First-principles data

formula & system & theory & remark & result \\
\hline
OH-terminated amorphous HfO$_2$ (6.7 OH/nm²) & reaction O-H* + Zr(NMe2)4 → O-Zr(NMe2)3* + HNMe2 (first ligand exchange), in-plane supercell area 1.19 nm² & HSE06-D3(BJ)//r2SCAN+rVV10 & r2SCAN+rVV10 missed its lab check on barriers; no saddle was found; one patch of a glass that a learned potential made; the barrier from the intact adsorbed state is unknown & E$_a$,overall incl. desorption (largest energy increase from any state to a later one) 0.74 eV \\
H-covered Ge(111) with one adatom bound to each topmost Ge & etch step (*Ge)GeF3 + HF(g) + H2O(g) → *GeH + GeF4(g) + H2O(g) (HF breaking the last Ge-Ge back bond, with H2O as the proton's relay; once the site has reacted with 2 HF), A$_{cell}$ = 1.25 nm² & HSE06-D3(BJ)//r2SCAN+rVV10 with a ωB97M-V cluster correction & r2SCAN+rVV10 missed its lab check on barriers; a barrierless path may exist; a better way to the gas may need less; a lower path may exist; other bonds change too; the product probably lies well above its usual form & effective activation energy E$_a$,eff (largest rise from any state to any subsequent state, desorption included) 2.33 eV \\
(0001)-oriented beta-Si$_3$N$_4$ with surface concentrations of 6.0 NH$_2$/nm2 and 6.0 NH/nm2 & reaction N-H* + N-Ga(NH2)2* → (N)2Ga(NH2)* + NH3 (condensation; following N-H* + GaMe3 → N-GaMe2* + CH4 and then N-GaMe2* + NH3 → N-GaMe(NH2)* + CH4 and then N-GaMe(NH2)* + NH3 → N-Ga(NH2)2* + CH4; the grafted Ga is bonded to one N and one NH2 of the surface), A$_{cell}$ = 1.50 nm² & HSE06-D3(BJ)//r2SCAN+rVV10 with a CCSD(T) cluster correction & not checked against measurements; a higher saddle may lie on the way; the path ends above the lowest product, and the step's own rise may be far lower; the saddle covers only part of the step & overall ΔE‡ including the desorption step (greatest rise from any state to any that follows it) 1.00 eV \\
outward diffusion of S at the Rh(100) surface & 1.7 S atoms/nm², from its most stable site 2.15 to 4.3 Å deep to that on the surface & RPBE on rescaled rev-vdW-DF2 geometries & not checked against measurements; the saddle leads to a state with a displaced host atom & overall barrier height excluding zero-point energy 0.31 eV \\
fluorinated α-Al2O3(0001), with 10.2 F per nm² & ligand transfer F* + Al(CH3)3 → CH3* + AlF(CH3)2, which hands CH3 to a top Al atom (originally bonded to 2 O and 2 F; already with 2 CH3 in place of as many F), 1.37 nm² cell & rev-vdW-DF2//r2SCAN+rVV10 & r2SCAN+rVV10 missed its lab check on barriers; a lower path may exist; other bonds change too; the barrier may be largely the molecule's release from another site; the product has a lower form; the starting surface has a lower form & E$_a$,overall (largest rise from any state to a later one, incl. desorption) 3.93 eV \\
in-diffusion of N at Mo/Si-terminated tetragonal MoSi$_2$(110) & 9.3 nitrogen adatoms per square nanometer (5 per cell), all left on the surface but the most weakly bound, which moves from its best surface site to its best buried site no deeper than 2.15 Å & RPBE on rescaled rev-vdW-DF2 geometries & not checked against measurements; the layer reconstructs the surface, and other reconstructions may be lower; metastable, as a structure with another adatom moved lies lower; a whole plane shifted sideways, so it may depend on the slab's size & overall barrier height excluding zero-point energy 1.17 eV \\
hydroxylated anatase TiO$_2$(001) with 4.7 terminal OH/nm² & reaction O-H* + Ti(OEt)4 → O-Ti(OEt)3* + EtOH (first ligand exchange), in-plane supercell area 1.28 nm² & r2SCAN+rVV10 & this method missed its lab check on barriers; no saddle was found; other bonds change too; the barrier from the intact adsorbed state is unknown; the path ends above the lowest product, and the step's own rise may be far lower; the path is probably at a poor site & E$_a$,overall incl. desorption (largest energy increase from any state to a later one) 0.69 eV \\
α-AlF$_3$(01$\bar{1}$2) with an added AlF$_3$ monomer & ligand transfer F* + Ga(NMe2)3 → NMe2* + GaF(NMe2)2, which hands NMe2 to the added Al atom (originally bonded to 5 F), 1.92 nm² slab cell & RPBE//r2SCAN+rVV10 & r2SCAN+rVV10 missed its lab check on barriers; a higher saddle may lie on the way; the product has a lower form; the saddle may be that of another motion & E$_a$,overall (largest rise from any state to a later one, incl. desorption) 1.09 eV \\